According to binary-encounter-Bethe (BEB) theory on Hartree-Fock orbitals with an ωB97M-V threshold, gaseous SrF2 (name: strontium difluoride) (remark: not checked against measurements) has a peak total electron-impact ionization cross section of 5.64 Å² and an electron energy at the peak of the ionization cross section of 92 eV. At the binary-encounter-Bethe (BEB) theory on Hartree-Fock orbitals with an ωB97M-V threshold level, gaseous Si(NHMe) (name: (methylamido)silicon) (remark: not checked against measurements) shows a peak total electron-impact ionization cross section of 9.17 Å² and an electron energy at the peak of the ionization cross section of 62 eV. According to binary-encounter-Bethe (BEB) theory on Hartree-Fock orbitals with an ωB97M-V threshold, gaseous SiCl3(StBu) (name: (tert-butanethiolato)trichlorosilane) (remark: not checked against measurements) has a peak total electron-impact ionization cross section of 24.8 Å² and an electron energy at the peak of the ionization cross section of 72 eV. According to binary-encounter-Bethe (BEB) theory on Hartree-Fock orbitals with an ωB97M-V threshold, gaseous ZrF(NMe2)2 (name: bis(dimethylamido)fluorozirconium) (remark: not checked against measurements; Hartree-Fock's electronic state may differ from DFT's) has a peak total electron-impact ionization cross section of 20.6 Å² and an electron energy at the peak of the ionization cross section of 78 eV. At the binary-encounter-Bethe (BEB) theory on Hartree-Fock orbitals with an ωB97M-V threshold level, gaseous PtMe(cod) (name: (1,5-cyclooctadiene)(methyl)platinum) (remark: not checked against measurements; Hartree-Fock's electronic state may differ from DFT's) shows a peak total electron-impact ionization cross section of 28.4 Å² and an electron energy at the peak of the ionization cross section of 74 eV. According to binary-encounter-Bethe (BEB) theory on Hartree-Fock orbitals with an ωB97M-V threshold, gaseous BCl3(OMe2) (name: trichloro(dimethyl ether)boron) (remark: not checked against measurements) has a peak total electron-impact ionization cross section of 17.7 Å² and an electron energy at the peak of the ionization cross section of 75 eV. According to binary-encounter-Bethe (BEB) theory on Hartree-Fock orbitals with an ωB97M-V threshold, gaseous V(NEtMe) (name: (ethylmethylamido)vanadium) (remark: not checked against measurements; Hartree-Fock's electronic state may differ from DFT's) has a peak total electron-impact ionization cross section of 14.7 Å² and an electron energy at the peak of the ionization cross section of 71 eV. At the binary-encounter-Bethe (BEB) theory on Hartree-Fock orbitals with an ωB97M-V threshold level, gaseous Cu(NMe2)2 (name: bis(dimethylamido)copper) (remark: not checked against measurements; its ionization threshold is unsure; Hartree-Fock's electronic state may differ from DFT's) shows a peak total electron-impact ionization cross section of 18.9 Å² and an electron energy at the peak of the ionization cross section of 78 eV. According to binary-encounter-Bethe (BEB) theory on Hartree-Fock orbitals with an ωB97M-V threshold, gaseous La(iPr-fmd)2 (name: bis(N,N'-diisopropylformamidinato)lanthanum) (remark: not checked against measurements; Hartree-Fock's electronic state may differ from DFT's) has a peak total electron-impact ionization cross section of 48.9 Å² and an electron energy at the peak of the ionization cross section of 74 eV. At the binary-encounter-Bethe (BEB) theory on Hartree-Fock orbitals with an ωB97M-V threshold level, gaseous CrO2I2 (name: diiododioxochromium) (remark: not checked against measurements; its ionization threshold is unsure; Hartree-Fock's electronic state may differ from DFT's) shows a peak total electron-impact ionization cross section of 14.3 Å² and an electron energy at the peak of the ionization cross section of 70 eV. According to binary-encounter-Bethe (BEB) theory on Hartree-Fock orbitals with an ωB97M-V threshold, gaseous SiCl3(NH2) (name: aminotrichlorosilane) (remark: not checked against measurements) has a peak total electron-impact ionization cross section of 13.8 Å² and an electron energy at the peak of the ionization cross section of 73 eV. At the binary-encounter-Bethe (BEB) theory on Hartree-Fock orbitals with an ωB97M-V threshold level, gaseous MoOBr3 (name: tribromooxomolybdenum) (remark: not checked against measurements; its ionization threshold is unsure; Hartree-Fock's electronic state may differ from DFT's) shows a peak total electron-impact ionization cross section of 15.9 Å² and an electron energy at the peak of the ionization cross section of 70 eV.